Calculated properties

r2SCAN+U+rVV10 gives Cs3Rb3MnCl8 [R-3m] a ⟨V_Bader⟩(Cs) of 38.3 Å^3, a ⟨V_Bader⟩(Rb) of 28.3 Å^3, a ⟨V_Bader⟩(Mn) of 11.9 Å^3 and a ⟨V_Bader⟩(Cl) of 35.8 Å^3.
r2SCAN predicts that Tc2O3F2 [P-1] has a ⟨V_Bader⟩(Tc) of 10.5 Å^3, a ⟨V_Bader⟩(O) of 11.8 Å^3 and a ⟨V_Bader⟩(F) of 12.6 Å^3.
r2SCAN gives Ba3Sr2Au2 [C2/m] a ⟨V_Bader⟩(Ba) of 39.7 Å^3, a ⟨V_Bader⟩(Sr) of 42.6 Å^3 and a ⟨V_Bader⟩(Au) of 52.0 Å^3.
r2SCAN predicts that Cr2GeC MAX phase [P63/mmc] has a ⟨V_Bader⟩(Cr) of 9.3 Å^3, a ⟨V_Bader⟩(Ge) of 18.7 Å^3 and a ⟨V_Bader⟩(C) of 10.4 Å^3.
r2SCAN predicts that Sr2Pd4InSi3 [P-4m2] has a ⟨V_Bader⟩(Sr) of 17.7 Å^3, a ⟨V_Bader⟩(Pd) of 22.0 Å^3, a ⟨V_Bader⟩(In) of 19.6 Å^3 and a ⟨V_Bader⟩(Si) of 17.6 Å^3.
r2SCAN predicts that Ti6GaP2 [P-62m] has a ⟨V_Bader⟩(Ti) of 11.9 Å^3, a ⟨V_Bader⟩(Ga) of 21.5 Å^3 and a ⟨V_Bader⟩(P) of 22.4 Å^3.
r2SCAN predicts that VPtSi [Pnma] has a ⟨V_Bader⟩(V) of 10.7 Å^3, a ⟨V_Bader⟩(Pt) of 21.1 Å^3 and a ⟨V_Bader⟩(Si) of 11.4 Å^3.
r2SCAN predicts that Sr2Ca3Pt4 [P21/c] has a ⟨V_Bader⟩(Sr) of 19.8 Å^3, a ⟨V_Bader⟩(Ca) of 13.9 Å^3 and a ⟨V_Bader⟩(Pt) of 35.9 Å^3.
r2SCAN+U predicts that InVO2 [C2/m] has a ⟨V_Bader⟩(In) of 19.6 Å^3, a ⟨V_Bader⟩(V) of 7.9 Å^3 and a ⟨V_Bader⟩(O) of 12.2 Å^3.
r2SCAN gives SrMnSn [P4/nmm] a ⟨V_Bader⟩(Sr) of 21.9 Å^3, a ⟨V_Bader⟩(Mn) of 18.2 Å^3 and a ⟨V_Bader⟩(Sn) of 44.1 Å^3.
r2SCAN+rVV10 gives La6MnSb15 [Imm2] a ⟨V_Bader⟩(La) of 23.6 Å^3, a ⟨V_Bader⟩(Mn) of 14.2 Å^3 and a ⟨V_Bader⟩(Sb) of 33.7 Å^3.
r2SCAN predicts that Na2MgNpSe4 [P2/m] has a ⟨V_Bader⟩(Na) of 9.6 Å^3, a ⟨V_Bader⟩(Mg) of 6.4 Å^3, a ⟨V_Bader⟩(Np) of 20.1 Å^3 and a ⟨V_Bader⟩(Se) of 37.8 Å^3.
r2SCAN predicts that La9Mg3Co2 [P-3m1] has a ⟨V_Bader⟩(La) of 32.6 Å^3, a ⟨V_Bader⟩(Mg) of 39.8 Å^3 and a ⟨V_Bader⟩(Co) of 22.2 Å^3.
r2SCAN predicts that FeRh4Ir4 [I4/mmm] has a ⟨V_Bader⟩(Fe) of 9.3 Å^3, a ⟨V_Bader⟩(Rh) of 13.5 Å^3 and a ⟨V_Bader⟩(Ir) of 15.2 Å^3.
r2SCAN gives LuAgSe2 [P-3m1] a ⟨V_Bader⟩(Ag) of 19.7 Å^3, a ⟨V_Bader⟩(Lu) of 14.3 Å^3 and a ⟨V_Bader⟩(Se) of 29.5 Å^3.
r2SCAN gives CrCoP2 [Pmn21] a ⟨V_Bader⟩(Cr) of 9.1 Å^3, a ⟨V_Bader⟩(Co) of 10.1 Å^3 and a ⟨V_Bader⟩(P) of 15.1 Å^3.